First-principles data

r²SCAN run on interstitial-type N defect near the boundary of non-crystalline Al2O3 on non-crystalline InGaZn4O7, 1.7 Å into the amorphous InGaZn4O7 from interface 1, bonded to 1 Al + 2 O at charge +3, bonded to 1 O + 3 Zn at charge -1, Fermi level at the VBM of amorphous InGaZn4O7, against N2 molecules (remark: one site in one model; not converged with the cell's size; its depth differs with its charge; not checked against measurements) finished: defect formation energy E_f for q = +3 = 0.47 eV, defect formation energy E_f for q = +2 = 0.86 eV
RPBE//rev-vdW-DF2 run on SiH3 adsorbed on Si-terminated IrSi(011) (axes b < a < c) precovered with 8.9 Cl per nm², 1.57 nm² cell (remark: the same calculation in rev-vdW-DF2 missed its lab check on clean surfaces) finished: reaction energy of formation from gaseous SiH4 and gaseous H2 = -0.20 eV
r²SCAN+rVV10//rev-vdW-DF2 run on Co/Si-terminated CoSi(100) precovered with 1.9 (EtCp) per nm², with SiH3SiHSiH3 adsorbed, supercell area of 1.56 nm² (remark: the same calculation in rev-vdW-DF2 missed its lab check on clean surfaces; the slab's lower magnetic state isn't used) finished: reaction energy of formation from gaseous SiH4 and gaseous H2 = -3.32 eV
r²SCAN+rVV10//rev-vdW-DF2 run on SiHCl2* on CoSi2(111) (Si-terminated) with 9.0 Cl per nm² pre-adsorbed, supercell area of 1.12 nm² (remark: the same calculation in rev-vdW-DF2 missed its lab check on clean surfaces; may include a further rebuilding of the surface) finished: formation energy E_f with respect to gaseous HCl, SiH4 and H2 = -1.30 eV, adsorption energy difference from the bare surface (positive if weaker) = 1.51 eV